{"formula": "Ti4Ni3PtGe4", "sg": "P-43m, cubic", "xc": "HSE06", "compression modulus [GPa]": 166}
{"formula": "Mn2SCl2", "sg": "C2/m", "case": "neutral Cl vacancy, 30-atom cell", "xc": "HSE06", "remark": "doubtful", "total magnetic moment per cell [μB]": 0.000, "largest local magnetic moment (spin contribution) [μB]": 4.505}
{"formula": "B2 RuAl", "case": "point defect Sc_Ru, 1 in 16", "xc": "PBEsol", "substitution energy E_sub [eV]": 0.37}
{"formula": "Fe2CoNi4", "sg": "I4/mmm, tetragonal", "case": "(110) slab, 5.2 Å film", "xc": "MACE-MPA-0 (machine-learned potential)", "γ_surf [J/m^2]": 2.48}
{"formula": "ScOsGe", "sg": "P-62m, hexagonal", "xc": "r2SCAN+SOC", "remark": "doubtful: it includes the strain energy of another functional's geometry", "heat of formation [eV/atom]": -0.69}
{"formula": "MoMnFeAl", "sg": "P4mm, tetragonal", "case": "point defect Cu_Mn, 1 in 8", "xc": "r2SCAN+rVV10", "N(E) within ~0.4 eV of EF [states/eV per atom]": 0.512}
{"formula": "CsLiHgSe2", "sg": "I-4m2, tetragonal", "xc": "r2SCAN", "compression modulus [GPa]": 24}
{"formula": "ZB InAs", "case": "point defect Ca_In, 1 in 16", "xc": "N12", "remark": "doubtful", "substitution energy E_sub [eV]": 0.00}
{"formula": "Co7IrGe8", "sg": "R3, rhombohedral", "xc": "SevenNet-0 (machine-learned potential)", "V/N [Å3/atom]": 12.9}
{"formula": "scheelite-type YVO4", "sg": "I41/a, tetragonal", "case": "point defect Li_V, 1 in 8", "xc": "r2SCAN+rVV10", "total magnetic moment per cell [μB]": 4, "largest local magnetic moment (spin contribution) [μB]": 0.773}
{"formula": "Ru5Ge", "sg": "P2/m", "xc": "LAK", "calculated energy band gap [eV]": 0.00}
{"formula": "GdZnPO", "sg": "R-3m, rhombohedral", "case": "(11-20) slab, 7.8 Å film", "xc": "PBEsol", "total magnetic moment per atom [μB/atom]": 1.75}
{"formula": "In4Ga4As3Sb5", "sg": "Pmm2", "case": "S substituting for Sb (site 2 of 5), 1 in 10", "xc": "HSE06", "calculated energy gap between occupied and unoccupied states [eV]": 0.000}
{"formula": "TiSnPtS4Se2", "sg": "Cm", "xc": "MS-PBEl", "remark": "doubtful: it includes the strain energy of another functional's geometry", "heat of formation [eV/atom]": -0.59}
{"formula": "Zr3PtN", "sg": "Cmcm, orthorhombic", "case": "(110) slab, 6.4 Å film", "xc": "PET-OMAD-S (machine-learned potential)", "γ_surf [J/m^2]": 1.92}
{"formula": "Bi2InSbSTe5", "sg": "Pm, monoclinic", "xc": "r2SCAN+D3(BJ)", "heat of formation [eV/atom]": -0.28}